Simulation summary

RbCN5O2 (space group P1), Sr substituting for Rb, 1 in 4
functional: r2SCAN50
remark: doubtful: the cell isn't fully relaxed
calculated largest gap near EF: 4.492 eV
calculated HOMO-LUMO energy gap ΔEHL: 4.492 eV
total spin magnetic moment of the cell: 1 μ_B
highest spin magnetic moment among all atomic sites: 0.307 μ_B